Calculated properties

| crystal | space group | functional | result |
|---|---|---|---|
| AlAu6Ti | C2/m, monoclinic | r²SCAN | size of the spin moment per titanium atom with spin-orbit interaction included 0.30 Bohr magnetons |
| Ga2BiS4 | P4/nnc, tetragonal | r2SCAN shifted to the HSE06 gap+SOC | calculated offset of the absorption onset above the band gap 0.12 eV; direct absorption edge (α = 10 μm⁻¹) 2.63 eV; α at 589 nm (direct transitions only) 0.00 per μm; photovoltaic efficiency limit of a 0.5 μm film from direct optical transitions 10.5 % |